[DFT (LDA)] GaB₃N₄ (space group Imm2) (remark: doubtful): hole effective mass mh* harmonically averaged over directions = 0.756 mₑ
[GLLB-SC] ordered Cd₂Ge₀.₅Si₀.₅O₄ (space group P2/m), +0.8% isotropic strain within the (010) plane: hole effective mass mh* harmonically averaged over directions = 2.090 mₑ